Computed values

(10-14)-oriented ilmenite-type nickel titanate surface, O termination above 2 O; r2SCAN+U; magnetization integrated within the sphere around each topmost Ni atom: 1.65 μB
Re6Se7I4 (R3c), substitutional oxygen on the iodine site (O_I), 6a site at x = 0, y = 0, z = 0.14, in equilibrium with the competing phases the host would decompose into; r2SCAN+rVV10 with HSE06 band edges; defect formation energy at mid-gap: 0.68 eV
(001)-oriented BiAl2As surface (I-42d), a half-occupied layer of Al termination above BiAs; r2SCAN+rVV10; surface energy σ: 0.92 J/m^2
(001)-oriented MoRh2O6 surface (P42/mnm), Rh termination above 2 O; DFT-r2SCAN; change in distance of the outermost Rh atoms from the slab midplane on relaxation: -0.12 Å